Simulation summary

Task: estimate the r2SCAN meta-GGA result for TaTiSb in P4/nmm (lattice parameters set to HfTiSb values).
Answer: average DOS within approximately ±0.2 eV of the Fermi level 0.656 states/eV per atom, Drude ħω_p (rms average over x, y and z) 4.124 eV, ab-plane unscreened plasma frequency 4.690 eV, Drude plasma energy ħω_p along the c axis 2.651 eV, mean ρ0 × λ over crystal directions 13.35 10⁻¹⁶ Ω m² and basal-plane ρλ 10.40 10⁻¹⁶ Ω m²

Task: estimate the WC result for Fe2IrZn in P4/mmm.
Answer: average DOS within approximately ±0.2 eV of the Fermi level 0.661 states/eV per atom, Fermi-surface average of vF 3.916 10⁵ m/s, spin polarisation near the Fermi level -20.41 % and largest on-site spin moment 2.728 μB

Task: estimate the WC result for AlB2-type calcium disilicide (pressurized to 5 GPa).
Answer: average DOS within approximately ±0.2 eV of the Fermi level 0.471 states/eV per atom and Fermi-surface average of vF 6.650 10⁵ m/s

Q: What does WC give for YZrPt in P4/nmm?
A: The average DOS within approximately ±0.2 eV of the Fermi level is 0.961 states/eV per atom.